compound; case; theory; calculated E_g [eV]
hexagonal La2O2S; P = 8 GPa; HSE06@PBE; 4.51